gaseous CuO(acac), acac: acetylacetonate by ωB97M-V//ωB97X-D3(BJ) => 2S + 1 of the lowest-energy spin state 3
gaseous WCl3F2 by ωB97M-V//ωB97X-D3(BJ) => 2S + 1 of the lowest-energy spin state 2
gaseous Co(CH3O)Cl by ωB97M-V//ωB97X-D3(BJ) => 2S + 1 of the lowest-energy spin state 4